First-principles data

formula	space group	functional	remark	result
monoclinic CaV$_{4}$S$_{8}$	Cm	r²SCAN	the magnetic order is undecided	highest magnetic moment on any atom 1.57 μB; μ$_{0M}$ 0.26 T; ferromagnetic stabilization energy relative to the lowest competing magnetic order 0.0 meV per magnetic atom
orthorhombic Al$_{5}$Sb$_{3}$Te$_{3}$	Pmm2	r²SCAN	-	volume per atom 31.1 Å3/atom